| Crystal | Space group | Case | Theory | Remark | Result |
|---|---|---|---|---|---|
| bare alpha-Al2O3 (0001) | - | surface O atom (bonded to 5 Al; 2.2 Å below the adsorbate-free surface's top heavy atom; one of 2 alike) beside reacted AlEt3 (split into C2H5Al (on O) and 2 × C2H5 (on Al)), coverage 0.73 × 10¹⁴ cm⁻² | r2SCAN ΔSCF on r2SCAN+rVV10 geometries | its lab check passed, but had no case like this; other products may be lower | O 1s core-electron binding energy (CEBE) from the adsorbate-free substrate's vacuum level on a scale anchored to one measured line 535.73 eV; O 1s CLS relative to the substrate component 0.39 eV; initial-state contribution to the O 1s core-level shift relative to the substrate peak 0.43 eV; O 1s XPS shift due to final-state effects, measured from the substrate's own peak -0.04 eV |
| indium zinc oxide (amorphous, 1 In per 5 Zn) | - | O atom (of a hydroxyl; neighbours Zn at 1.99 Å (which has 4 O), Zn at 2.04 Å (4 O), Zn at 2.10 Å (5 O); H at 0.966 Å; 0.97 Å from the defect) at interstitial H (charge +1; as a hydroxyl; nearest metals Zn at 2.3 Å, Zn at 2.4 Å, Zn at 2.4 Å, Zn at 2.5 Å and Zn at 2.9 Å) | LAK ΔSCF on r2SCAN geometries | a learned potential made the glass; includes a lasting rearrangement of the glass; without the cell's charged background, about 0.2 eV higher per unit of positive charge | O 1s core-level binding energy shift relative to the O average in the defect-free film 1.85 eV |
| the Al adatom on Al-terminated D023 Al3Zr(110) | - | ideal cut, lowest-energy termination | r2SCAN + transition-state theory with r2SCAN vibrations | this method missed its lab check on pure metals' adatoms; uses lower magnetic states in which it wasn't relaxed | log10[D_d (cm²/s)] along [-110] at T = 300 °C -8.6; log10 of the surface mass-transport diffusivity δD (cm³/s) at 100 °C along [-110], stoichiometric crystal -24.3; log10 of the surface mass-transport diffusivity δD (cm³/s) at 300 °C along [-110], stoichiometric crystal -18.8; log10 of the surface mass-transport diffusivity δD (cm³/s) at 400 °C along [-110], stoichiometric crystal -17.3 |
| 4H-SiC | P63mc | hydrogen–aluminum complex (H_i–Al_Si), 4H polytype, charge -1, spin 1/2, on the quasi-cubic site of Si, about Cs symmetry, nucleus: Al with 4 C at 1.97 to 1.99 Å, part of the defect, 2.38 Å from the atom with the most spin | HSE06 | this charge is never the stable one | aluminum-27 nuclear quadrupole coupling eQV_zz/h -1.24 MHz; asymmetry parameter η 0.47; spin density integrated over the atom's Voronoi cell 0.007 electrons; s-orbital spin population in the atom's PAW sphere 0.003 electrons; spin-up minus spin-down p occupation in the atom's PAW sphere 0.003 electrons |
| aqueous-phase reaction between H2O and Ge(GeH3)(OGeH3)3 forming GeH4 and Ge(OH)(OGeH3)3 | - | 1 mol dm⁻³ in pure water, undissociated forms, no explicit solvent | PBE0-D3(BJ)/SMD//B3LYP-D4 | checked against only a few measurements | ΔG at 25 °C -2.8 kJ/mol |
| aqueous conversion of [MoO3(C6H4NO2)(H2O)]⁻ (distorted octahedral, singlet, ligand bound by 1 carboxyl O and 1 ring N) to [MoO3(C6H4NO2)]⁻ (trigonal bipyramidal, singlet, ligand bound by 1 carboxyl O and 1 ring N) | - | balanced by liquid water; ligand, in any protonation state: picolinate | PBE0-D3(BJ)/SMD//B3LYP-D4 with no outer waters | not checked against measurements | standard Gibbs energy change (ΔG°, 25 °C) -10.0 kJ/mol |
| bixbyite In2O3 | - | vanadium at the indium position, In site surrounded by 6 O atoms averaging 2.19 Å away, m_tot(q = +1) = 1 μB, m_tot(q = 0) = 2 μB | r2SCAN | one charge would lose its carrier to a band; such values missed their lab check | E_rel (q = +1, from the q = 0 geometry) 0.91 eV; S (q = +1, from the q = 0 geometry) 17; energy of the effective phonon mode at charge +1, 1D configuration coordinate for the +1/0 transition 49 meV; energy of the effective phonon mode at charge 0, 1D configuration coordinate for the +1/0 transition 45 meV |
| clean (110) surface of tungsten | - | reaction Hf(NMe2)4 → Hf(NMe2)3* + NMe2* (Hf(NMe2)4 = tetrakis(dimethylamido)hafnium), A = 1.13 nm², P = 10 Pa | transition-state theory on rev-vdW-DF2//r2SCAN+rVV10 | this method missed its lab check on sticking probabilities; a higher saddle may lie on the way; the product can fall back, so it assumes a further step that takes 1 s; with estimated vibrations | log10 of the site-normalized net reaction rate in s⁻¹ at 150 °C, with competing channels neglected 3.8; log10 of the site-normalized net reaction rate in s⁻¹ at 250 °C, with competing channels neglected 3.2; log10 of the site-normalized net reaction rate in s⁻¹ at 350 °C, with competing channels neglected 2.8; log10 of the site-normalized net reaction rate in s⁻¹ at 450 °C, with competing channels neglected 2.4 |
| α-quartz SiO2 | P3221 | C on Si's site next to N on O's site, charge -1, C1 symmetry, local vibrational mode: the 2nd highest of 4, in a phonon gap | HSE06 at r2SCAN's lattice | its lab check passed, but had no case like this; the structure may be metastable in r2SCAN | harmonic wavenumber 1020 1/cm |
| gaseous Fe(NO)2 | - | name: dinitrosyliron | ωB97M-V//ωB97X-D3(BJ) | not checked against measurements; unsure, as CCSD(T) disagrees; spin-contaminated | adiabatic ionization energy 8.04 eV |
| reaction Ni(CH2CHCH2)2(g) + Si2H6(g) → NiSi2(s) + CH3CHCH2(g) + CH2CCH2(g) + 3 H2(g) | - | - | rev-vdW-DF2 | this method missed its lab check, putting depositions too far uphill | ZPE-uncorrected reaction energy (electronic energies only) -1.32 eV; reaction free energy at 200 °C with each gas at 1 bar -3.23 eV; reaction free energy at 300 °C with each gas at 1 bar -3.59 eV; reaction free energy at 400 °C with each gas at 1 bar -3.95 eV |
| 2-atom nickel nucleus on the clean monoclinic HfO2(-111) surface | - | lowest total energy among the structures sampled, no cluster-surface reaction | PBEsol | the same calculation in r2SCAN+rVV10 missed its lab check | E_form per atom (vs. bulk metal) 2.19 eV; average binding energy per atom of the supported cluster, free-atom reference (positive = bound) 3.27 eV |
| a free-standing (101) film of 6 cation layers cut from tetragonal (P42/nmc) Hf0.5Zr0.5O2 | - | indexed on a 3.6 × 3.6 × 5.2 Å cell, Hf and Zr in alternate planes, bare, doped with 1 Ge for Hf per 45 Å² cell, dopants in the second cation layer | one-shot HSE06 on r2SCAN+rVV10 orbitals and geometries | not checked against measurements | solution energy (rutile GeO2 consumed, monoclinic HfO2 formed) 0.062 eV per Ge |
| SiCl3OCH(CH2N(CH3)2)(CH3) adsorbed on Ni/Si-terminated NiSi(111) | - | - | detailed balance with unit sticking on optB88-vdW//rev-vdW-DF2 | the same calculation in rev-vdW-DF2 missed its lab check on binding energies | log10 k_des (s⁻¹) at 200 °C 2.9; log10 k_des (s⁻¹) at 300 °C 5.7; log10 k_des (s⁻¹) at 400 °C 7.6 |
| antiperovskite Y3InC | - | r2SCAN-optimized geometry | r2SCAN | its Fermi surface is small, so slight doping could change this greatly | ballistic conductance per unit area across the (001) plane 0.0294 ×10¹⁵ S/m²; ballistic conductance per unit area across the (110) plane 0.0267 ×10¹⁵ S/m²; ballistic conductance per unit area across the (111) plane 0.0272 ×10¹⁵ S/m² |
| low-density amorphous structure of InGaZnO4 at 5.24 grams per cubic centimetre | - | O atom (bonded to 3 In and 1 Zn; 2.71 Å from the defect) at an O vacancy (charge 0; the missing O was bonded to 2 In and 2 Zn; nearest metals In at 1.8 Å, In at 2.2 Å, Zn at 2.5 Å and Zn at 2.6 Å) | r2SCAN | not checked against measurements; a learned potential made the glass; with the core hole its sign may differ | initial-state O 1s core-level shift (CLS) from the mean O binding energy in the defect-free film 0.57 eV; O 1s binding energy shift in the initial-state approximation, relative to the same atom without the defect 0.04 eV |
| the reaction CH3NH2* → CH3NH* + H* on Hf/N-terminated HfN(100) | - | - | rev-vdW-DF2 | not checked against measurements; the program warned about an electronic state | energy of reaction with all species adsorbed separately -0.34 eV |
| substitutional molybdenum impurity on a host site 0.7 Å below the stepped (211) face of rhodium | - | - | BEEF-vdW on rescaled rev-vdW-DF2 geometries | the same calculation in rev-vdW-DF2 missed its lab check on pure metals | reaction energy ΔE for host + Mo(s) → Mo-substituted host + Rh(s) -0.61 eV; segregation energy relative to the equivalent site 4.5 Å below the surface (negative if this site is favored) 0.19 eV |
| MoP | P-6m2 | free-standing 0.8 nm thick (0001) film, 5 atomic layers, both faces Mo-terminated, with 5.5 Cl atoms/nm² adsorbed in an ordered layer on the top face, 300 K, current along [11-20], by projection on atomic spheres | r2SCAN | the adsorbed atoms are so close that they probably repel and overlap | relative contribution of adsorbed chlorine to the ballistic conductance 0.8 %; fraction of the ballistic conductance carried by layer 1 from the top (Mo) 34.8 %; fraction of the ballistic conductance carried by layer 2 from the top (P) 0.8 %; fraction of the ballistic conductance carried by layer 3 from the top (Mo) 30.5 %; fraction of the ballistic conductance carried by layer 4 from the top (P) 1.0 %; fraction of the ballistic conductance carried by layer 5 from the top (Mo) 32.1 % |
| gaseous Mn(CO)3⁻ | - | triplet, anion of: tricarbonylmanganese | PBE0-D3(BJ)//ωB97X-D3(BJ) | a ground state's spin is unsure | ΔE_elec (quintet − triplet) 0.09 eV |
| gas-phase ion-pair formation e⁻ + Ti(vinyl)Cl3 → TiCl3⁻ + C2H3⁺ + e⁻ | - | - | PBE0-D3(BJ)//ωB97X-D3(BJ) | not checked against measurements | thermodynamic threshold (T = 0 K) 9.14 eV |
| one F atom replacing one O atom in amorphous In-Ga-Zn oxide (In:Ga:Zn atomic ratio 3:1:2) | - | parent site O, CN = 3: Ga (1.80 Å), In (2.07 Å), In (2.24 Å) | HSE06 (relaxed in HSE06) | a learned potential made the glass; not checked against measurements; one site in one model; the ion has left its site, so it's more like an interstitial near a neutral vacancy | (+/-) level's depth below the conduction band minimum -0.67 eV |
| an isolated pair of neutral Nb and In atoms | - | lowest electronic state found, the interaction energy over the bare nuclei's repulsion | scalar-relativistic r2SCAN | not checked against measurements | Coulomb screening factor for atoms 0.35 Å apart 0.0974; Coulomb screening factor for atoms 0.4 Å apart 0.0765; Coulomb screening factor for atoms 0.45 Å apart 0.0612; Coulomb screening factor for atoms 0.5 Å apart 0.0501; Coulomb screening factor for atoms 0.6 Å apart 0.0347; Coulomb screening factor for atoms 0.7 Å apart 0.0239 |
| otherwise bare Ge(001)-2×1 with a single-atomic-layer Si termination | - | reaction H* + H* → H2(g) (recombinative desorption) at the two atoms of one dimer (Si-H and Si-H), surface cell area 2.56 nm² | r2SCAN+rVV10 | not checked against measurements | ΔE_rxn (separated products) 2.12 eV; reaction energy ΔE before by-product desorption, products adsorbed 2.07 eV; ΔE_des of the gaseous product 0.05 eV |